Calculated properties

We ran LAK on r2SCAN geometries on an O atom (bonded to 3 In; 3.86 Å from the defect) at interstitial H (charge +1; as a hydroxyl; nearest metals In at 2.5 Å, Ga at 2.6 Å, In at 2.7 Å, In at 2.7 Å and In at 2.7 Å) in amorphous mixed oxide of indium, gallium and zinc in the atomic proportions 3:1:1 (remark: such values missed their lab check; a learned potential made the glass) and found that its ¹⁷O C_Q is 4.93 MHz.
We ran LAK on r2SCAN geometries on an O atom (bonded to 3 Ga at 1.82 to 2.01 Å) in Ga2O3 with an amorphous structure (pristine structure from quench run 7) (remark: such values missed their lab check; a learned potential made the glass) and found that its ¹⁷O C_Q is 5.93 MHz.
We ran LAK on r2SCAN geometries on an O atom (bonded to 3 Ga; 2.76 Å from the defect) at an O vacancy (charge 0; the missing O was bonded to 2 In and 1 Ga; nearest metals Ga at 1.5 Å, In at 1.8 Å, In at 2.3 Å, Ga at 3.4 Å and Ga at 3.4 Å) in amorphous In-Ga mixed oxide with a molar In-to-Ga ratio of 1:2 (remark: such values missed their lab check; a learned potential made the glass) and found that its ¹⁷O C_Q is 5.97 MHz.
When an O atom (bonded to 1 In, 1 Ga and 1 Zn; 3.96 Å from the defect) at interstitial H (charge +1; as a hydroxyl; nearest metals Ga at 2.4 Å, Zn at 2.5 Å, In at 2.6 Å, In at 2.8 Å and Zn at 3.4 Å) in amorphous mixed oxide of indium, gallium and zinc in the atomic proportions 1:4:1 is calculated with HSE06 on r2SCAN geometries (remark: such values missed their lab check; a learned potential made the glass), the ¹⁷O C_Q is 5.73 MHz.
We ran LAK on r2SCAN geometries on an O atom (bonded to 2 Ga and 1 Zn at 1.81 to 2.00 Å) (the higher in coupling of 2 such) in amorphous Ga-Zn mixed oxide with a molar Ga-to-Zn ratio of 5:1 (pristine structure from quench run 8) (remark: such values missed their lab check; a learned potential made the glass) and found that its ¹⁷O C_Q is 5.72 MHz.
We ran DFT-r2SCAN on an O atom (bonded to 1 In, 2 Ga and 1 Zn; 3.46 Å from the defect) at an O vacancy (charge 0; the missing O was bonded to 1 In and 2 Ga; nearest metals In at 1.7 Å, Ga at 1.8 Å, Ga at 2.6 Å, Ga at 3.1 Å and In at 3.8 Å) in amorphous mixed oxide of indium, gallium and zinc in the atomic proportions 3:2:1 (remark: such values missed their lab check; a learned potential made the glass) and found that its ¹⁷O C_Q is -2.14 MHz and its η (EFG) is 0.79.
When an O atom (bonded to 2 In and 1 Ga; 3.73 Å from the defect) at two interstitial H from a split H2 (charge 0; as one H on metal and a hydroxyl; the metals nearest to either H are In at 1.9 Å, In at 2.4 Å, Ga at 2.4 Å, In at 2.5 Å and In at 2.9 Å) in amorphous In-Ga mixed oxide with a molar In-to-Ga ratio of 3:1 is calculated with LAK on r2SCAN geometries (remark: such values missed their lab check; a learned potential made the glass), the ¹⁷O C_Q is 4.14 MHz.
We ran HSE06 on r2SCAN geometries on an O atom (bonded to 3 In and 1 Zn; to 2 In and 2 Zn without the defect; 2.77 Å from the defect) at interstitial H (charge -1; as H on metal; nearest metals Zn at 1.6 Å, Zn at 1.8 Å, Zn at 3.0 Å, Zn at 3.6 Å and Ga at 3.7 Å) in amorphous In-Ga-Zn oxide (In:Ga:Zn = 3:1:2) (remark: such values missed their lab check; a learned potential made the glass; usually not the lowest form at this charge; includes a lasting rearrangement of the glass; the sign means little, as η is near 1) and found that its ¹⁷O C_Q is 1.76 MHz.
When an O atom (bonded to 2 In and 2 Zn; 3.67 Å from the defect) at an O vacancy (charge +2; the missing O was bonded to 2 In and 2 Zn; nearest metals Zn at 2.2 Å, In at 2.5 Å, Zn at 2.6 Å, In at 2.6 Å and Zn at 3.3 Å) in amorphous In-Zn mixed oxide with a molar In-to-Zn ratio of 1:2 is calculated with LAK on r2SCAN geometries (remark: such values missed their lab check; a learned potential made the glass), the ¹⁷O C_Q is -2.14 MHz.
We ran HSE06 on r2SCAN geometries on an O atom (neighbours In at 2.13 Å (which has 5 O), In at 2.15 Å (6 O), In at 2.25 Å (5 O), In at 2.35 Å (6 O); 2.44 Å from the defect) at an O vacancy holding one H (charge +1; as H on metal; the missing O was bonded to 4 In; nearest metals In at 2.3 Å, In at 2.4 Å, In at 2.5 Å, In at 2.6 Å and In at 3.5 Å) in amorphous In2O3 (remark: such values missed their lab check; a learned potential made the glass) and found that its ¹⁷O C_Q is 2.81 MHz and its η (EFG) is 0.53.
We ran HSE06 on r2SCAN geometries on an O atom (bonded to 2 Ga and 1 Zn; 3.01 Å from the defect) at an O vacancy holding two H (charge +2; as one H on metal and a hydroxyl; the missing O was bonded to 2 Ga and 1 Zn; nearest metals Zn at 1.7 Å, Ga at 1.8 Å, Ga at 3.0 Å, Ga at 3.1 Å and Ga at 3.6 Å) in amorphous Ga-Zn oxide (Ga:Zn = 1:1) (remark: such values missed their lab check; a learned potential made the glass; includes a lasting rearrangement of the glass) and found that its ¹⁷O C_Q is 5.16 MHz.
When an O atom (bonded to 2 In and 1 Ga at 1.82 to 2.16 Å) in amorphous In-Ga-Zn oxide (In:Ga:Zn = 1:2:1) (defect-free, quenched sample 7) is calculated with LAK on r2SCAN geometries (remark: such values missed their lab check; a learned potential made the glass), the ¹⁷O C_Q is 4.95 MHz.
We ran LAK on r2SCAN geometries on an O atom (bonded to 2 In and 2 Zn; 3.94 Å from the defect) at interstitial H (charge -1; as a hydroxyl; nearest metals Zn at 2.3 Å, Zn at 2.4 Å, In at 2.4 Å, Zn at 2.5 Å and Ga at 3.3 Å) in amorphous mixed oxide of indium, gallium and zinc in the atomic proportions 2:1:2 (remark: such values missed their lab check; a learned potential made the glass; it may ionize in a larger cell; metals trap two of the electrons, and in HSE06 such forms are almost never as stable as charge +1) and found that its ¹⁷O C_Q is 2.03 MHz.
We ran HSE06 on r2SCAN geometries on an O atom (bonded to 3 In; 2.64 Å from the defect) at an O vacancy holding one H (charge -1; as H on metal; the missing O was bonded to 3 In and 1 Ga; nearest metals In at 1.9 Å, Ga at 2.1 Å, In at 2.1 Å, In at 2.6 Å and In at 3.3 Å) in amorphous In-Ga mixed oxide with a molar In-to-Ga ratio of 2:1 (remark: such values missed their lab check; a learned potential made the glass; the structure isn't a minimum in HSE06; it may ionize in a larger cell; metals trap two of the electrons, and in HSE06 such forms are almost never as stable as charge +1) and found that its ¹⁷O C_Q is 4.59 MHz.
When an O atom (bonded to 3 In and 1 Ga; 3.33 Å from the defect) at an O vacancy holding two H (charge +2; as one H on metal and a hydroxyl; the missing O was bonded to 3 Ga; nearest metals Ga at 1.9 Å, Ga at 2.0 Å, Ga at 2.4 Å, In at 3.3 Å and Ga at 3.3 Å) in amorphous In-Ga mixed oxide with a molar In-to-Ga ratio of 1:1 is calculated with HSE06 on r2SCAN geometries (remark: such values missed their lab check; a learned potential made the glass), the ¹⁷O C_Q is -2.49 MHz.
We ran LAK on r2SCAN geometries on an O atom (bonded to 3 In and 1 Ga; 2.76 Å from the defect) at interstitial H (charge -1; as a hydroxyl; nearest metals Zn at 2.4 Å, Ga at 2.4 Å, In at 2.6 Å, In at 2.8 Å and Zn at 3.0 Å) in amorphous mixed oxide of indium, gallium and zinc in the atomic proportions 2:1:3 (remark: such values missed their lab check; a learned potential made the glass; metals trap two of the electrons, and in HSE06 such forms are almost never as stable as charge +1) and found that its ¹⁷O C_Q is -3.00 MHz.